DFT results

With rev-vdW-DF2, we obtain for the reaction Rh(EtCp)(chd)* → Rh(cyclo[CH2CHCHCHCHCH])(EtCp)* + H* on Rh(111) precovered with 7.6 O per nm² (1.57 nm² cell, chd: 1,3-cyclohexadiene) (remark: this method missed its lab check on clean surfaces' barriers; the layer rearranges into a lower form than its reference; includes a transfer of charge that depends on the cell, and is probably overstated; the layer has a lower arrangement that the search missed; counts from the reactant's rearranged layer; the top may be too high, as its layer is in a higher form than the reactant's; the search may have missed a lower arrangement of the layer) an activation barrier relative to the adsorbed reactant of 0.29 eV.
With RPBE//rev-vdW-DF2, we obtain for the reaction Ir(EtCp)(CO)2* → Ir(CO)2* + (EtCp)* on Ir(111) precovered with 1.9 (EtCp) per nm² (1.61 nm² cell) (remark: an adsorbate's ring lies on the surface, and has nearly left its metal; the barrier may be too high, as the path starts above the reactants' lowest state; the reactant is unbound in this method, so this means little) an activation barrier relative to the adsorbed reactant of 0.81 eV.
With r2SCAN+rVV10//rev-vdW-DF2, we obtain for the reaction Ru(Me-amd)2(CO)2* → Ru(CH3NC(CH3)NCH2)(Me-amd)(CO)2* + H* on Ru(0001) precovered with 12.6 Si per nm² (1.59 nm² cell, Me-amd: N,N'-dimethylacetamidinate) (remark: the same calculation in rev-vdW-DF2 missed its lab check on clean surfaces' barriers; the surface itself rearranges; an adsorbed state may be short-lived; the layer has a lower arrangement that the search missed; the search may have missed a lower arrangement of the layer) an activation barrier relative to the adsorbed reactant of 0.47 eV.
With r2SCAN+rVV10//rev-vdW-DF2, we obtain for O split-off from the MoO2(acac)2 adsorbate, leaving MoO(acac)2* and O*, on Mo(321) precoated with 5.4 Al per square nanometre (1.67 nm² cell, acac: acetylacetonate) (remark: the same calculation in rev-vdW-DF2 missed its lab check on clean surfaces' barriers) an activation barrier relative to the adsorbed reactant of 1.31 eV and an ETS relative to the gas-phase reactant of -5.50 eV.
With RPBE//rev-vdW-DF2, we obtain for CH3NC(CH3)NCH2O* → CH3NC(CH3)NCH2* + O* on Cu(111) an activation barrier relative to the adsorbed reactant of 1.05 eV.
With RPBE//rev-vdW-DF2, we obtain for the reaction Ta(NH3)I5* → TaI5* + NH3* on N-terminated ε-TaN(10-11) (remark: the path may rise further; only an estimate, as no saddle converged; a reactant or product has no intact minimum; further bonds break past the saddle; the top lies below the separated reactants or products) an activation barrier relative to the adsorbed reactant of -0.02 eV.
Calculations on the dissociation of adsorbed Al(C2H5)3 into adsorbed Al(C2H5)2 and C2H5 on the Al-terminated θ-CuAl2(001) surface bearing 2.2 hfac per nm² (1.83 nm² cell, hfac: hexafluoroacetylacetonate) with r2SCAN+rVV10//rev-vdW-DF2 (remark: the same calculation in rev-vdW-DF2 missed its lab check on clean surfaces' barriers; the layer rearranges into a lower form than its reference; the barrier may be too high, as the path starts above the reactants' lowest state; the surface itself rearranges; counts from the reactant's rearranged layer; the top may be too high, as its layer is in a higher form than the reactant's; the search may have missed a lower arrangement of the layer; only an estimate, as no saddle converged) yield an activation barrier relative to the adsorbed reactant of 0.35 eV.
With optB88-vdW//rev-vdW-DF2, we obtain for SiH2F* → SiHF* + H* on the Ni/Si-terminated NiSi(010) surface (lattice parameters b < a < c) (remark: the same calculation in rev-vdW-DF2 missed its lab check; a bond is so stretched that an adsorbate may be little more than its pieces; the saddle has no imaginary mode on a rigid slab; the barrier may be too low, as DFT didn't follow the whole path) an activation barrier relative to the adsorbed reactant of 0.09 eV.
With rev-vdW-DF2, we obtain for the surface reaction CH2C(O)CHC(CH)O_ads → CH2C(O)CHCO_ads + CH_ads over Pt(111) (remark: this method missed its lab check) an activation barrier relative to the adsorbed reactant of 0.82 eV.
With rev-vdW-DF2, we obtain for CH3NCH2* → CH3NCH* + H* on Ni(111) (remark: this method missed its lab check) an activation barrier relative to the adsorbed reactant of 0.22 eV and an ETS relative to the gas-phase reactant of -1.11 eV.
With rev-vdW-DF2, we obtain for dissociation of adsorbed AlClF2 into AlF2* and Cl* on Al-terminated NiAl(100) (remark: this method missed its lab check) an activation barrier relative to the adsorbed reactant of 0.28 eV and an ETS relative to the gas-phase reactant of -2.44 eV.
Calculations on the reaction Al(CH3)2Cl* → Al(CH3)Cl* + CH3* on Al-terminated RuAl(100) precovered with 1.9 PF3 per nm² (1.07 nm² cell) with RPBE//rev-vdW-DF2 (remark: an adsorbed state may be short-lived; the surface itself rearranges) yield an activation barrier relative to the adsorbed reactant of 0.69 eV.
With r2SCAN+rVV10//rev-vdW-DF2, we obtain for dissociation of adsorbed Al(C2H5)2F into Al(C2H5)2* and F* on Al-terminated Ni2Al3(10-11) (remark: the same calculation in rev-vdW-DF2 missed its lab check) an activation barrier relative to the adsorbed reactant of 0.55 eV and an ETS relative to the gas-phase reactant of -1.50 eV.
With rev-vdW-DF2, we obtain for the reaction SiHI2* → SiHI* + I* on Si-terminated HfSi(210) (axes b < c < a) (remark: this method missed its lab check; an adsorbate has partly split) an activation barrier relative to the adsorbed reactant of 0.11 eV.
Calculations on the reaction Ti(CH3CH(CH3)O)4* → Ti(CH3CH(CH3)O)3(CH3C(CH3)O)* + H* on Si-terminated C54-TiSi2(111) precovered with 2.8 CH3CH(CH3)O per nm² (1.82 nm² cell) with RPBE//rev-vdW-DF2 (remark: the surface itself rearranges; the search may have missed a lower arrangement of the layer; the reactant is unbound in this method, so this means little) yield an activation barrier relative to the adsorbed reactant of 1.82 eV.
Calculations on the reaction Co(CO)3(NO)* → Co(CO)3* + NO* on Si-terminated CoSi2(111) precovered with 8.1 Cl per nm² (1.12 nm² cell) with rev-vdW-DF2 (remark: this method missed its lab check on clean surfaces' barriers; the surface itself rearranges; only an estimate, as no saddle converged) yield an activation barrier relative to the adsorbed reactant of 2.49 eV and an ETS relative to the gas-phase reactant of 2.20 eV.